surface-hydroxylated (0001) α-Al2O3 (areal density of bridging OH = 15.3 nm⁻²), C atom (in a molecule with no bond to the surface; bonded to H and 2 N; C-N 1.33 to 1.34 Å) of intact adsorbed 1,2,4-triazole, adsorption density 0.73 nm⁻²; HSE06 ΔSCF on r2SCAN+rVV10 geometries (remark: not checked against measurements); core-level C 1s binding-energy shift (relative to C bonded to H and 2 N in gaseous triazole, 1.32 and 1.34 Å from its heavy neighbours): -1.49 eV
OH-terminated α-cristobalite SiO2(101) bearing 4.9 single Si–OH groups per square nanometer, C atom (in a molecule with no bond to the surface; bonded to H and 2 C; one of 4 alike) of intact adsorbed benzotriazole, adsorption density 0.61 nm⁻²; PBEsol ΔSCF on r2SCAN+rVV10 geometries (remark: not checked against measurements); core-level C 1s binding-energy shift (relative to C bonded to H and 2 C in gaseous benzotriazole, a mean over 4 such atoms): -0.06 eV
(-111) face of monoclinic-phase HfO2 hydroxylated to 2.3 terminal and 2.3 bridging OH nm⁻² with 2.3 coadsorbed H2O nm⁻², C atom (in C9H21O3Ti; bonded to H, O and 2 C; one of 3 alike) of the adsorbed product of the step O-H* + Ti(OiPr)4 → O-Ti(OiPr)3* + iPrOH, adsorption density 0.76 nm⁻²; HSE06 ΔSCF on r2SCAN+rVV10 geometries (remark: not checked against measurements; the product may have lower forms); core-level C 1s binding-energy shift (relative to C bonded to H, O and 2 C in gaseous Ti(OiPr)4): -0.72 eV
β-Si3N4(0001) with 6.0 OH and 6.0 NH per nm², C atom (bonded to 3 H and C; 1.8 Å above the adsorbate-free surface's top heavy atom; one of 2 alike) of intact adsorbed GaEt3, coverage 0.67 per nm²; PBEsol ΔSCF on r2SCAN+rVV10 geometries (remark: not checked against measurements; the surface is metastable, as it has a lower form); C 1s core-level shift with respect to C bound to 3 H and one C in gas-phase triethylgallium: -0.82 eV
bare Mo(110) slab, C atom (bonded to H, 2 C and Ni) of intact adsorbed NiCp2, adsorption density 0.89 nm⁻²; r2SCAN ΔSCF on r2SCAN+rVV10 geometries (remark: not checked against measurements; partly dissociated, with a bond stretched by over 18%; at best metastable, as a reacted form is lower); XPS chemical shift of C 1s vs. C bonded to 4 H in CH4(g) (adsorbate-free surface work function added): -2.11 eV; C 1s binding-energy shift excluding final-state relaxation, with the pre-adsorption surface work function added (reference: C bonded to 4 H in gas-phase CH4): 2.17 eV; final-state (FS) term of the C 1s CLS (ref. C bound to 4 H in CH4 gas, adsorbate-free surface WF added): -4.28 eV